a-InGaZnO<sub>4</sub> obtained at a quenching rate of 3 K ps⁻¹, In atom (neighbours O at 2.03, 2.17, 2.20, 2.28 and 2.42 Å; H at 1.80 Å; nearest metal Ga at 2.96 Å; 1.8 Å from the defect) at interstitial H (charge -1; as H on metal; nearest metals In at 1.8 Å, Zn at 1.9 Å, Zn at 2.1 Å, Zn at 2.3 Å and In at 3.2 Å) by r2SCAN ΔSCF (remark: not checked against measurements; a learned potential made the glass; usually not the lowest form at this charge; includes a lasting rearrangement of the glass; without the cell's charged background, about 0.2 eV higher per unit of positive charge) => In 3d XPS binding energy shift vs. the mean over In atoms in the defect-free film -0.35 eV